Simulation summary

zinc blende cadmium telluride (No. 216), (110) surface, t_film = 16.1 Å by PBE0@PBE => calculated direct gap Eg,dir 2.566 eV; vs observed: bulk CdTe (sphalerite, F-43m): band gap = 1.5 eV (at Γ)
β-pentalithium aluminate by WC => calculated direct gap Eg,dir 5.045 eV
ordered In0.2Ga0.8As (No. 160), (11-20) surface, t_film = 6.1 Å by DFT (PBEsol) => calculated direct gap Eg,dir 0.544 eV; vs observed: In0.2Ga0.8As (alloy, F-43m): band gap = 1.13 eV (film, 300 K, direct; epitaxial single crystal on (100) GaAs, n = 1e17-1e18 cm-3, electroreflectance)
ordered Mg0.75Zn0.25O (No. 123) by PBE+D3(BJ) => calculated direct gap Eg,dir 3.604 eV
Mo3SSe4Te (No. 8), ultrathin sheet, 2-layer stack by DFT (LDA) => calculated direct gap Eg,dir 1.203 eV
AlBAs2 (No. 160), (11-20) surface, t_film = 5.5 Å by PBE0@PBE => calculated direct gap Eg,dir 1.804 eV
GaBP2 (No. 156), (11-20) surface, t_film = 7.0 Å by DFT (LDA) => calculated direct gap Eg,dir 1.111 eV
InGaSSe (P3m1), sheet, 3 layers by PBE+D3(BJ) => calculated direct gap Eg,dir 1.019 eV